Computed values

According to LAK with a full core hole on r2SCAN geometries, an O atom (neighbours Ga at 1.84 Å (which has 4 O), Ga at 1.87 Å (5 O), Ga at 2.01 Å (5 O)) in amorphous indium-gallium oxide (1:1 In:Ga) (defect-free, melt-quenched sample 5, broadened by 1 eV, energy scale aligned to the experimental peak of ZnO) (remark: not checked against measurements; a learned potential made the glass) has a peak absorption cross section at the oxygen K edge (1st peak out of 2) of 1.33 Mb and an oxygen K-edge photoabsorption cross section at peak 2 of 2 of 0.56 Mb.
According to r2SCAN meta-GGA, GaAlAs2 (P-4m2) doped with silicon to 3.4×10²⁰ cm⁻³ (3.12% of the gallium sites) (ordered alloy supercell, periodic charge-neutral doping, pristine r2SCAN lattice constants) (remark: not checked against measurements) has a change in Fermi level penetration into the conduction band caused by the spin–orbit interaction (undoped host, rigid-band model, matched electron concentration) of -0.001 eV.
At the HSE06 ΔSCF on r2SCAN+rVV10 geometries level, a C atom (bonded to 3 H and C) of intact adsorbed EtOH on clean Si(111)(2×2), adatom–rest-atom model (adsorbate coverage of 0.65 per nm²) (remark: the real surface's full reconstruction is left out) shows an EB(C 1s) (adsorbate-free surface E_vac = 0, calibrated to one experimental line) of 290.64 eV.
According to r2SCAN ΔSCF, a metal with a share of the trapped electrons at interstitial H (charge -1; with two electrons trapped on metals) in amorphous indium-zinc oxide (1:1 In:Zn) (remark: not checked against measurements; a learned potential made the glass; most sites may ionize in a larger cell; most sites include a lasting rearrangement of the glass; most sites are probably less stable than at charge +1) has a 1σ of the Zn 2p CLS (N = 13 sites with Zn as that atom) of 0.22 eV.